First-principles data

amorphous In-Ga-Zn oxide (In:Ga:Zn = 1:2:1), O atom (bonded to 3 In and 1 Zn; 3.06 Å from the defect) at interstitial H (charge +1; as a hydroxyl; nearest metals Ga at 2.4 Å, In at 2.6 Å, In at 2.7 Å, In at 2.9 Å and In at 3.0 Å) by r²SCAN (remark: such values missed their lab check; a learned potential made the glass) → quadrupole coupling C_Q of ¹⁷O -3.14 MHz, field-gradient asymmetry η 0.17
low-density amorphous InGaZnO4 (5.53 g/cm³), O atom (bonded to 1 In, 1 Ga and 2 Zn at 1.88 to 2.37 Å), pristine structure from quench run 3 by LAK on r²SCAN geometries (remark: such values missed their lab check; a learned potential made the glass; the sign means little, as η is near 1) → quadrupole coupling C_Q of ¹⁷O -3.68 MHz
amorphous 1:3:2 indium-gallium-zinc oxide, O atom (bonded to 3 In and 1 Zn at 1.97 to 2.26 Å), pristine structure from quench run 4 by r²SCAN with semicore states (remark: such values missed their lab check; a learned potential made the glass) → quadrupole coupling C_Q of ¹⁷O 2.51 MHz
amorphous In-Ga-Zn oxide (In:Ga:Zn = 4:2:3), O atom (neighbours Zn at 1.89 Å (which has 4 O), In at 2.07 Å (4 O), In at 2.15 Å (6 O); 2.56 Å from the defect) at interstitial H (charge -1; as H on metal; nearest metals In at 1.8 Å, In at 2.0 Å, Ga at 2.8 Å, Zn at 3.3 Å and Zn at 3.4 Å) by r²SCAN (remark: such values missed their lab check; a learned potential made the glass; usually not the lowest form at this charge; includes a lasting rearrangement of the glass) → quadrupole coupling C_Q of ¹⁷O 4.21 MHz, field-gradient asymmetry η 0.05
amorphous 10:1:1 indium-gallium-zinc oxide, O atom (bonded to 3 In; 3.96 Å from the defect) at interstitial H (charge -1; as a hydroxyl; nearest metals In at 2.6 Å, Ga at 2.7 Å, In at 2.7 Å, In at 2.7 Å and In at 2.8 Å) by LAK on r²SCAN geometries (remark: such values missed their lab check; a learned potential made the glass; it may ionize in a larger cell; metals trap two of the electrons, and in HSE06 such forms are almost never as stable as charge +1) → quadrupole coupling C_Q of ¹⁷O 4.15 MHz
glassy In2O3, O atom (bonded to 3 In; 3.36 Å from the defect) at an O vacancy (charge 0; the missing O was bonded to 4 In; nearest metals In at 1.8 Å, In at 2.0 Å, In at 2.6 Å, In at 3.0 Å and In at 3.7 Å) by HSE06 on r²SCAN geometries (remark: such values missed their lab check; a learned potential made the glass; it may ionize in a larger cell) → quadrupole coupling C_Q of ¹⁷O 6.01 MHz
amorphous Ga2O3, O atom (bonded to 3 Ga; 3.49 Å from the defect) at interstitial H (charge +1; as a hydroxyl; nearest metals Ga at 2.2 Å, Ga at 2.3 Å, Ga at 2.6 Å, Ga at 2.9 Å and Ga at 2.9 Å) by r²SCAN (remark: such values missed their lab check; a learned potential made the glass; includes a lasting rearrangement of the glass) → quadrupole coupling C_Q of ¹⁷O 4.80 MHz, field-gradient asymmetry η 0.26
amorphous In-Ga mixed oxide with a molar In-to-Ga ratio of 3:1, O atom (bonded to 2 In and 1 Ga; 2.52 Å from the defect) at interstitial H (charge -1; as H on metal; nearest metals In at 1.9 Å, In at 2.0 Å, Ga at 2.8 Å, Ga at 3.2 Å and In at 3.4 Å) by r²SCAN (remark: such values missed their lab check; a learned potential made the glass; usually not the lowest form at this charge) → quadrupole coupling C_Q of ¹⁷O 5.09 MHz, field-gradient asymmetry η 0.52